Calculated properties

| formula | space group | functional | result |
|---|---|---|---|
| Ga3Sn | I4/mmm | DFT (r2SCAN) | first-neighbor distance r(Ga–Ga) 2.90 angstrom; shortest Ga–Sn bond length 2.90 angstrom |
| Mg14NbSb | P-6m2 | DFT (r2SCAN) | shortest Mg–Nb bond length 3.06 angstrom; first-neighbor distance r(Mg–Mg) 3.08 angstrom; shortest Mg–Sb bond length 3.14 angstrom |